Task: estimate the r²SCAN+rVV10 result for a free-standing (100) film of 6 cation layers cut from body-centred tetragonal (P42/mnm) ZnO (Miller indices referred to a 5.5 × 5.5 × 3.3 Å cell, 2×1 surface cell, 2 HF adsorbed per 36 Å² cell on each surface) (remark: not checked against measurements).
Answer: average bond distance of surface fluorine coordinated by 1 cation 1.86 angstrom, average Bader charge of surface F bonded to 1 cation -0.76 e, avg. bond length of surface F (CN = 3) 2.05 angstrom, average Bader charge of surface F_3c -0.78 e, avg. bond length of surface O (CN = 3) 1.89 angstrom and average Bader charge of surface O_3c -1.23 e

Task: estimate the r²SCAN+rVV10 result for an unsupported (112) nanosheet comprising 8 cationic layers of t-HfO$_{2}$ (P42/nmc) (indexing cell: 3.6 × 3.6 × 5.2 Å, surface substitution: O → 2 F, count on each face: 3 per 36 Å² cell) (remark: not checked against measurements; it may have no barrier to the lower form; only metastable).
Answer: mean bond length of F bound to 1 cation (at the face with the lower vacuum level) 1.88 Å, mean Bader charge of F bound to 1 cation (at the face with the lower vacuum level) -0.64 e, avg. F bond length (F CN = 2, lower-E$_{vac}$ side) 2.12 angstrom, mean Bader charge on F atoms coordinated by 2 cations on the lower-vacuum-level face -0.74 e, avg. F bond length (F CN = 3, lower-E$_{vac}$ side) 2.17 angstrom and mean Bader charge on F atoms coordinated by 3 cations on the lower-vacuum-level face -0.77 e

Q: What does r²SCAN+rVV10 give for an unsupported 8-cation-layer (101) slab cleaved from ferroelectric o-Hf$_{0.5}$Zr$_{0.5}$O$_{2}$ (Pca21) (1 HF adsorbed for every 37 Å² of each face, alternately stacked Hf and Zr planes, polar direction parallel to c) (remark: not checked against measurements; it may have no barrier to the lower form; only metastable)?
A: The mean bond length of F bound to 1 cation (at the polarization's negative face) is 1.92 Å, the mean Bader charge of F bound to 1 cation (at the polarization's negative face) is -0.71 e, the average bond length d$_{avg}$ of O coordinated to 3 metal atoms at the surface with negative polarization charge is 2.10 angstrom, the avg. O Bader charge (bound to 3 cations, negative polar face) is -1.31 e, the d$_{avg}$(OH–cation) for 1-coordinate OH at the negative polar surface is 1.93 angstrom and the mean Bader charge of OH ligands bound to 1 cation on the face at the negative end of the polarization is -0.60 e.

Task: estimate the r²SCAN+rVV10 result for a freestanding (001)-oriented film of TiO$_{2}$ in the α-PbO$_{2}$ structure (Pbcn, 6 cation layers thick) (Miller indices referred to a 4.5 × 5.5 × 4.9 Å cell, 2×1 surface cell, 2 HF adsorbed per 50 Å² cell on each surface) (remark: not checked against measurements).
Answer: average bond distance of surface fluorine coordinated by 1 cation 1.81 angstrom, average Bader charge of surface F bonded to 1 cation -0.66 e, avg. bond length of surface O (CN = 2) 1.82 angstrom, average Bader charge of surface O_2c -1.07 e, avg. bond length of surface O (CN = 3) 1.99 angstrom and average Bader charge of surface O_3c -1.19 e